First-principles data

| crystal | symmetry | system | measured | functional | remark | calculated band gap E_g [eV] |
|---|---|---|---|---|---|---|
| Zn2HgSTe2 | I-4m2 | - | - | HSE06 | - | 1.03 |
| Sn4Si3C | P3m1 | under biaxial strain of +2.25% in the (0001) plane | - | HSE06 | - | 0.00 |
| Na3AsSe4 | I-43m | - | - | PBEsol+D3(BJ) | - | 0.61 |
| CoZrGe2Si2 | R3m | keeping the TiCoGe2Si2 lattice | - | HSE06 | - | 0.00 |
| ordered Hg0.75Zn0.25Se | I-42m | - | - | WC | - | 0.00 |
| Ra2SrSeS2 | C2/c | - | - | r2SCAN | - | 2.71 |
| φ-In2Ag | I4/mcm | - | band gap 0 eV (C16, a metal, no gap) | HSE06 | - | 0.00 |
| Au3Co | R-3m | - | - | OFR2 | - | 0.00 |
| ordered Ta1.5Nb0.5HfC3 | P3m1 | keeping the Ta3NbTi2C6 lattice | - | HSE06 | - | 0.00 |
| ZnB2O4 | Cccm | - | - | B3LYP | - | 5.39 |
| ordered MgS0.5Se0.5 | R-3m | under biaxial strain of -2% in the (0001) plane | - | MN12-SX | - | 3.31 |
| MgHfGa6 | P4/mmm | - | - | optB86b-vdW | - | 0.00 |
| GaZnPdRu | Pmmm | - | - | TPSS | - | 0.00 |
| BSe (boron monoselenide) | R-3m | (0001) biaxial strain, ε_∥ = +1.6%, ε_⊥ = 0 | - | r²SCAN+D4 | doubtful: a control may not isolate what it is meant to, or may not be quite as described | 2.01 |
| BiSbAlS4Br | Cm | -0.8% biaxial strain in the (001) plane | - | rVV10 | - | 1.53 |
| Al3B2As5 | Imm2 | - | - | r²SCANh | - | 1.50 |